DFT results

Q: What does HSE06 ΔSCF on r²SCAN+rVV10 geometries give for a surface Al atom (bonded to 3 O, and to O of the adsorbate; 0.1 Å above the adsorbate-free surface's top heavy atom; one of 3 alike) beside intact adsorbed W(CO)6 on bare alpha-Al2O3 (0001) (at a coverage of 0.73/nm²) (remark: its lab check passed, but had no case like this)?
A: The ΔE_B(Al 2p3/2) relative to the substrate line is 0.32 eV.